DFT results

HSE06-D3(BJ)//r2SCAN+rVV10 predicts that the etch step *Al + *NH2 + HCl(g) → *Al-Cl + NH3(g) (HCl turning NH2 into NH3) on (0001)-oriented AlN whose top aluminum layer is 75% NH₂-capped and 25% NH₃-capped (simulation box with 1.00 nm² in-plane area) (remark: not checked against measurements; other bonds change too; the polar slab has an unscreened field) has a reaction energy from separated reactants to separated products of 1.03 eV. RPBE//rev-vdW-DF2 gives Si-terminated HfSi(210) (unit cell with b < c < a) with an adsorbed layer of SiCl (slab area 1.07 × 10⁻¹⁴ cm² per cell) (remark: not checked against measurements; lies above a mixture of thinner and denser layers in rev-vdW-DF2) an adlayer formation energy per adsorbate at 5.6 nm⁻², from SiH₄(g), HCl(g) and H₂(g) of -0.71 eV. HSE06 hybrid DFT predicts that the point defect Al_C in C [Fd3̄m] (charge +1, spin 1, about C3v symmetry, nucleus: C with 4 C at 1.50 to 1.56 Å, 1.5 Å from the atom with the most spin, mean of 6 alike) (remark: probably depends on the cell's size) has a smallest-magnitude principal value of the ¹³C hyperfine tensor of -0.03 MHz, a middle principal component of the carbon-13 HFC tensor (ordered by magnitude) of -4.82 MHz, a principal ¹³C hyperfine coupling constant of largest magnitude of -6.09 MHz and a core-polarization correction to the ¹³C Fermi-contact hyperfine coupling of -1.79 MHz. HSE06-D3//r2SCAN+rVV10 predicts that W(CO)₆ on Si(111) terminated by one H atom per surface Si atom (not dissociated, surface concentration 0.87E14 cm-2) (remark: not checked against measurements) has a ΔE_ads (negative means binding) of -0.43 eV. optB88-vdW//rev-vdW-DF2 predicts that CHOH(ads) → CH(ads) + OH(ads) on mixed-terminated (N/Ti) TiN(100) (remark: not checked against measurements) has an energy of reaction with all species adsorbed separately of -0.70 eV. transition-state theory on r2SCAN-D4//PBE0-D3(BJ) predicts that the gas-phase reaction TiCp2Cl2 + H2O → TiCpCl2(OH) + CpH (remark: not checked against measurements; the barrier from the reactants' complex may be much higher) has a log10 of the reaction frequency per molecule (s⁻¹) in 100 Pa of co-reactant at 200 °C of -5.0, a log10 of the reaction frequency per molecule (s⁻¹) in 100 Pa of co-reactant at 300 °C of -3.6 and a log10 of the reaction frequency per molecule (s⁻¹) in 100 Pa of co-reactant at 400 °C of -2.6. optB88-vdW//rev-vdW-DF2 gives OH on Ni-terminated delta-Ni₂Si(100), cell setting b < a < c (slab area 1.05 × 10⁻¹⁴ cm² per cell) (remark: not checked against measurements; the surface itself rearranges) a mean formation energy per adsorbate at 7.6 per nm², against H₂O(g) and H₂(g) of -0.59 eV, a mean formation energy per adsorbate at 9.6 per nm², against H₂O(g) and H₂(g) of -0.52 eV, a mean formation energy per adsorbate at 11.5 per nm², against H₂O(g) and H₂(g) of -0.47 eV and a mean formation energy per adsorbate at 13.4 per nm², against H₂O(g) and H₂(g) of -0.28 eV. rev-vdW-DF2 gives loss of one H atom from adsorbed CH₂NH₂ to the surface, forming CH₂NH* and H*, on Al-terminated Al₃Ta(110) (remark: this method missed its lab check) an energy barrier for the surface reaction from the adsorbed initial state of 1.12 eV. DFT (PBEsol) gives SrTiO₃ (perovskite, 4 f.u. cell, 1 Zr in place of Ti) ((111) film at -2% biaxial strain, space group P1, pseudocubic axes a ≤ b ≤ c, single domain at 0 K and fixed strain) (remark: the same calculation in r2SCAN+rVV10 missed its lab check; for one orientation of the dopants; seems to include a switch that may be irreversible; the cell is polar, so this may be a frozen ferroelectric's response; omits the quantum motion that keeps real SrTiO3 non-polar) an out-of-plane dielectric constant between fields of ±1 MV/cm of 157, an induced OOP polarization at 1 MV/cm (dielectrically stiffer sense) of 8.83 μC/cm2 and an out-of-plane energy storage density at 1 MV/cm (stiffer polarity) of 3.53 J/cm³. HSE06 on r2SCAN+rVV10 geometries gives a t-ZrO₂ (112) slab in vacuum (P42/nmc, 8 cation layers) (O exchanged for NH on both surfaces at 3 per 37 Å² each, indexed to lattice parameters 3.6, 3.6 and 5.2 Å) (remark: not checked against measurements; sensitive to the arrangement of H; the k-mesh can miss a band edge) an electron affinity from the bulk CBM, averaged over both surfaces of 0.48 eV. r2SCAN meta-GGA predicts that interstitial H (charge 0; with a neutral H atom or a hole on O) in Ga₂O₃ in the amorphous state (remark: not checked against measurements; a learned potential made the glass; such forms are almost never the stable ones; some sites aren't minima in HSE06; some sites ionize in HSE06) has a site-averaged root-mean-square width of the overall ESR hyperfine envelope from In, Ga and H nuclei (7 sites) of 20.5 mT, a total In, Ga and H hyperfine broadening of the ESR signal (1σ), lowest of 7 sites of 16.5 mT, an rms width of the whole ESR spectrum from In, Ga and H hyperfine splittings (largest of 7 sites) of 24.5 mT and a site-to-site variability (1σ) of the overall EPR envelope width, taken as a standard deviation, from In, Ga and H hyperfine structure (7 sites) of 3.5 mT. r2SCAN meta-GGA gives a Zn atom (bonded to 4 O; 2.63 Å from the defect) at an O vacancy (charge +2; the missing O was bonded to 1 Ga and 3 Zn; nearest metals Zn at 2.1 Å, Zn at 2.6 Å, Zn at 2.7 Å, Ga at 2.9 Å and In at 3.5 Å) in InGaZnO₄ in the amorphous state (remark: such values missed their lab check; a learned potential made the glass) a ⁶⁷Zn NMR quadrupolar coupling parameter C_Q of -32.0 MHz and an EFG asymmetry parameter η of 0.44. r2SCAN+rVV10//rev-vdW-DF2 gives adsorbed H₂ on Rh(111) with preadsorbed CH₂CHCH₂ at 2.0 per nm² (slab area 1.01 × 10⁻¹⁴ cm² per cell) (remark: the same calculation in rev-vdW-DF2 missed its lab check on clean surfaces; it may split as it lands; the slab's lower magnetic state isn't used) a binding energy to the surface (negative if bound) of -0.58 eV and an adsorption energy penalty vs. the clean surface (positive = weaker binding) of 0.07 eV. r2SCAN+rVV10 predicts that a parallel bilayer of PtS2 with its upper layer shifted 5/12 of the cell's long diagonal from AbC CaB stacking (sites lettered from the bottom, anions in capitals, AbC AbC is at 1/3) (remark: not checked against measurements) has a ΔE relative to AbC AbC stacking of 18.68 meV per unit cell and a spacing of the atomic planes bounding the van der Waals gap of 2.946 Å. HSE06 on r2SCAN+rVV10 geometries gives polar orthorhombic (Pca21) ZrO2 with Sc on 6.25% of the cation sites and compensating vacancies on 1.56% of the O sites ((001) film at +3% biaxial strain, one quasi-random Zr30Sc2O63 cell, uniform polarization reversal with the polar and spacer layers swapping roles) a theoretical VBM–CBM gap (at the transition state) of 5.04 eV. HSE06 ΔSCF gives an O atom (bonded to 1 Si at 1.71 Å and 3 Hf at 2.27 to 2.33 Å; 2.0 Å into the amorphous HfO2 from the SiO2/HfO2 interface nearest the channel's upper face) in a stack of HfO₂/SiO₂/Si(001) (remark: atoms' shifts narrowly missed their lab check; one small model of the interface; includes this model's interface dipole) an O 1s BE shift (vs. mean line inside the a-SiO₂ on top of the channel) of -0.22 eV. ωB97M-V//ωB97X-D3(BJ) predicts that the gas-phase dissociation CuCp(NMe3)⁺ → Cu(NMe3)⁺ + Cp (remark: not checked against measurements) has a 0 K dissociation energy of 2.10 eV. HSE06 hybrid DFT predicts that O-vacancy defect in an a-In-Ga-O film composition of In:Ga = 2:1 (atomic) (O environment 2In + 2Ga, 4-site mean) (remark: a learned potential made the glass; not checked against measurements) has a lowest single-hop vacancy migration barrier, charge +2 of 0.52 eV. r2SCAN+rVV10 predicts that a full inhibitor layer of phenol (bound by phenol → C6H5O* + ½ H2) on clean (110) surface of tungsten (1.48 nm² periodic slab, molecular surface concentration 2.7 nm⁻²) has a maximum pinhole diameter after loss of the most weakly bound molecule of 3.4 Å, a vdW surface coverage fraction of 0.88, a diameter of the largest opening between the molecules of 2.3 Å and an average adsorbate height above the surface (to the top atom of each molecule) of 3.5 Å. r2SCAN-D4//ωB97X-D3(BJ) predicts that gaseous AlMe2(SiMe3) (name: dimethyl(trimethylsilyl)aluminium) (remark: not checked against measurements) has a vertical ionization potential of 7.94 eV, a first adiabatic ionization energy of 7.21 eV, an adiabatic electron affinity Eea of 0.43 eV and a vertical photodetachment energy of the anion of 1.08 eV. r2SCAN+rVV10 gives the band of the O-H stretch of OH bonded to Hf (one mode per cell) at the reacting site before the step O-H* + SiMe2(NMe2)2 → O-SiMe2(NMe2)* + HNMe2 on hydroxylated monoclinic HfO2(-111), with 2.3 terminal OH and 2.3 bridging OH per nm² (1.3 nm² cell) a mean internuclear distance r of the bonds taking part in the stretch of 0.961 Å and a bond-parallel Cartesian force constant k∥ between the two bonded atoms of 49.7 eV/Å². rev-vdW-DF2 gives an adlayer of atomic Si on Si/Ti-terminated C54-TiSi2(131) (axes a < b < c) (1.11 nm² cell) (remark: lies above a mixture of thinner and denser layers in rev-vdW-DF2) a work function for an areal density of 3.6 adsorbates per nm² of 4.92 eV, a mean net charge per adsorbate from Bader analysis, coverage 3.6 per nm² of -0.17 e, a work function for an areal density of 5.4 adsorbates per nm² of 5.08 eV and a mean net charge per adsorbate from Bader analysis, coverage 5.4 per nm² of -0.14 e. r2SCAN+rVV10//rev-vdW-DF2 predicts that the reaction cyclo[C(CH3)(NCH3)N(CH3)Si]* → SiN(C(CH3)(NCH3))(CH3)* on Ru(10-11) (remark: the same calculation in rev-vdW-DF2 missed its lab check; a pose with a barely broken bond is lower; DFT didn't follow the whole path) has an energy barrier for the surface reaction from the adsorbed initial state of 0.52 eV. rev-vdW-DF2//r2SCAN+rVV10 predicts that the reaction N-H* + N-SiCl3* → (N)2SiCl2* + HCl (later ligand exchange; following N-H* + SiCl4 → N-SiCl3* + HCl; the grafted Si is bonded to one NH of the surface) on β-phase Si₃N₄(0001) with surface group densities of 6.0 nm⁻² (NH₂) and 6.0 nm⁻² (NH) (slab model with a 1.50 nm² lateral cell) (remark: not checked against measurements) has an energy change of reaction, final state = separated products of 1.22 eV, a surface reaction energy excluding product desorption of 0.36 eV and an E_des of the gaseous product of 0.86 eV.